Simulation summary

| Crystal | Case | Method | Remark | d_min(H_ads-Mo_surf) [Å] | Largest Δd(Si-H) on adsorption [Å] | Largest Δd(Si-N) on adsorption [Å] |
|---|---|---|---|---|---|---|
| trisilylamine adsorbed on Mo(110), with half a layer of O in threefold hollows (2×1) | coverage 0.89 per nm², intact | r²SCAN+rVV10 | at best metastable, as a reacted form is lower in r2SCAN+rVV10 | 1.98 | 0.071 | 0.021 |